DFT-HSE06 predicts that CsCoAmS3 (#63) has a calculated minimum direct band gap of 1.05 eV.

DFT-r2SCAN predicts that LiAg2PuO4 (#10) has an energy separation to the next valence band of the same spin of 0.20 eV.

DFT-r2SCAN gives SrLaPd2 (#11) an absorptive part ε2 of the interband dielectric function averaged from 800 to 2500 nm of 19.

r2SCAN+U predicts that layered LCO has a ΔE(VB1–VB2) of 0.43 eV.

DFT-r2SCAN predicts that Pa2O4S (#166) has a 3p orbital population per S atom (occupied states) of 4.5 and a band center ε_3p − E_VBM of occupied S states of -1.49 eV.

DFT-r2SCAN gives LuCoGa5 (#123) a bulk modulus B0 of 101 GPa.

DFT-r2SCAN gives SCBO (SrCu2(BO3)2) (#121) a conduction-band effective mass parallel to the ab plane of 2.5 m_0 and a me* along c of 42 m_0.

DFT-r2SCAN predicts that Sr10Al4Si6O (Immm) has an elastic modulus c44 of 30.2 GPa, an elastic modulus c55 of 29.8 GPa and an elastic modulus c66 of 32.8 GPa.

DFT-r2SCAN gives NaY(CN2)2 (#60) a distance to the convex hull of 0.0 meV/atom, an atomization energy per atom of 5.82 eV atom⁻¹ and a volumetric mass density of 2.79 g cm⁻³.

DFT-HSE06 predicts that C35H27N3O2 (#5) has a calculated energy gap of 4.19 eV.

DFT-r2SCAN predicts that yttrium dialuminide (YAl2) (#194) has a lightness (L*) of 80, an a* of 1, a CIELAB b* of 1 and a C*ab of 1.

r2SCAN+U+rVV10 gives RbFe2Br6 (#5) a magnetization M of 0.00 μ_B/atom.